{"compound": "amorphous Ga2O3", "system": "O atom (bonded to 3 Ga; 3.94 Å from the defect) at an O vacancy holding two H (charge +2; as one H on metal and a hydroxyl; the missing O was bonded to 3 Ga; nearest metals Ga at 1.8 Å, Ga at 1.9 Å, Ga at 2.4 Å, Ga at 3.1 Å and Ga at 3.5 Å)", "method": "LAK on r2SCAN geometries", "remark": "such values missed their lab check; a learned potential made the glass", "C_Q (e²qQ/h) of ¹⁷O [MHz]": 5.66}
{"compound": "a-In–Ga–Zn–O with cation ratio In:Ga:Zn = 3:1:1", "system": "O atom (bonded to 1 In, 1 Ga and 1 Zn; 3.30 Å from the defect) at an O vacancy (charge 0; the missing O was bonded to 2 In and 2 Zn; nearest metals In at 1.7 Å, Zn at 2.1 Å, In at 2.2 Å, Zn at 2.6 Å and Ga at 3.2 Å)", "method": "LAK on r2SCAN geometries", "remark": "such values missed their lab check; a learned potential made the glass", "C_Q (e²qQ/h) of ¹⁷O [MHz]": 4.28}
{"compound": "amorphous InGaZnO4 of low density (5.53 g/cm³)", "system": "O atom (bonded to 1 In, 2 Ga and 1 Zn; 3.08 Å from the defect) at an O vacancy holding one H (charge +1; as H on metal; the missing O was bonded to 2 In, 1 Ga and 1 Zn; nearest metals Ga at 1.8 Å, In at 2.2 Å, In at 2.6 Å, Zn at 3.6 Å and Zn at 3.7 Å)", "method": "DFT (r2SCAN)", "remark": "such values missed their lab check; a learned potential made the glass; includes a lasting rearrangement of the glass", "C_Q (e²qQ/h) of ¹⁷O [MHz]": -3.17, "EFG asymmetry parameter η": 0.78}
{"compound": "a-In–Ga–Zn–O with cation ratio In:Ga:Zn = 3:2:1", "system": "O atom (bonded to 2 In, 1 Ga and 1 Zn; 4.00 Å from the defect) at interstitial H (charge -1; as H on metal; nearest metals Ga at 1.8 Å, In at 2.0 Å, Zn at 2.4 Å, In at 2.5 Å and Ga at 2.8 Å)", "method": "HSE06 on r2SCAN geometries", "remark": "such values missed their lab check; a learned potential made the glass; usually not the lowest form at this charge; includes a lasting rearrangement of the glass", "C_Q (e²qQ/h) of ¹⁷O [MHz]": 1.93}
{"compound": "amorphous indium gallium oxide with an atomic In:Ga ratio of 1:5", "system": "O atom (neighbours Ga at 1.81 Å (which has 4 O), Ga at 1.92 Å (3 O), In at 2.12 Å (5 O); 2.17 Å from the defect) at an O vacancy (charge 0; the missing O was bonded to 4 Ga; nearest metals Ga at 1.3 Å, Ga at 1.6 Å, Ga at 2.3 Å, Ga at 2.3 Å and Ga at 3.4 Å)", "method": "HSE06 on r2SCAN geometries", "remark": "such values missed their lab check; a learned potential made the glass", "C_Q (e²qQ/h) of ¹⁷O [MHz]": 5.58, "EFG asymmetry parameter η": 0.15}
{"compound": "amorphous In-Ga-Zn oxide (In:Ga:Zn = 2:1:1)", "system": "O atom (bonded to 2 In and 1 Ga; 2.77 Å from the defect) at interstitial H (charge -1; as a hydroxyl; nearest metals Ga at 2.4 Å, Zn at 2.5 Å, In at 2.6 Å, Zn at 2.7 Å and Ga at 3.1 Å)", "method": "DFT (r2SCAN)", "remark": "such values missed their lab check; a learned potential made the glass; metals trap two of the electrons, and in HSE06 such forms are almost never as stable as charge +1; includes a lasting rearrangement of the glass", "C_Q (e²qQ/h) of ¹⁷O [MHz]": 4.53, "EFG asymmetry parameter η": 0.37}
{"compound": "a-In–Ga–Zn–O with cation ratio In:Ga:Zn = 2:3:1", "system": "O atom (bonded to 1 In, 2 Ga and 1 Zn; to 1 In and 3 Ga without the defect; 2.59 Å from the defect) at an O vacancy holding one H (charge -1; as H on metal; the missing O was bonded to 1 In, 2 Ga and 1 Zn; nearest metals Zn at 1.5 Å, Ga at 1.8 Å, Ga at 2.1 Å, Zn at 2.6 Å and In at 3.6 Å)", "method": "DFT (r2SCAN)", "remark": "such values missed their lab check; a learned potential made the glass; metals trap two of the electrons, and in HSE06 such forms are almost never as stable as charge +1; the sign means little, as η is near 1", "C_Q (e²qQ/h) of ¹⁷O [MHz]": 4.39, "EFG asymmetry parameter η": 0.93}
{"compound": "amorphous In-Ga-Zn oxide (In:Ga:Zn = 4:2:3)", "system": "O atom (bonded to 4 In; 3.93 Å from the defect) at interstitial H (charge +1; as a hydroxyl; nearest metals Zn at 2.4 Å, Zn at 2.5 Å, Ga at 2.6 Å, In at 2.7 Å and In at 2.8 Å)", "method": "HSE06 on r2SCAN geometries", "remark": "such values missed their lab check; a learned potential made the glass; the sign means little, as η is near 1", "C_Q (e²qQ/h) of ¹⁷O [MHz]": -2.47}